Simulation summary

Crystal & Space group & Case & Functional & Result \\
\hline
ScNiAs & F-43m & -0.5% biaxial strain in the (001) plane & DFT-LDA & atomic volume 15.3 A^3/atom \\
MnFeO$_2$ & #123 & - & hybrid DFT (HSE06) & mean density of states in a window of roughly ±0.2 eV centred on E$_F$ 0.172 states/eV per atom; spin polarisation near the Fermi level -47.61 %; highest spin moment of any atom 3.988 Bohr magnetons \\
ordered Hf$_{0.5}$Ti$_{0.5}$S$_3$ & #6 & - & HSE06+D3(BJ) & calculated E$_g$^dir 1.502 eV \\
LiZrAsO5 & C2/c & - & hybrid DFT (HSE06) & atomic volume 13.4 A^3/atom \\
PtN$_2$ (platinum dinitride) & #205 & +2.4% biaxial strain in the (001) plane & DFT (PBEsol) & calculated E$_g$^dir 1.217 eV \\
ordered Cd$_{0.8}$Zn$_{0.2}$O & #79 & - & hybrid DFT (HSE06) & heat of formation -1.09 eV atom⁻¹ \\
Cu$_2$CdSiSSe$_3$ & #8 & - & PET-OMat-S (machine-learned potential) & atomic volume 22.1 A^3/atom \\
WFe$_3$Si$_2$ & #123 & -0.75% uniaxial strain along [100] & DFT (r2SCAN) & mean density of states in a window of roughly ±0.2 eV centred on E$_F$ 0.422 states/eV per atom; strain-induced change in total energy 0.938 meV per atom; uniaxial stress (tension positive) -3.546 GPa \\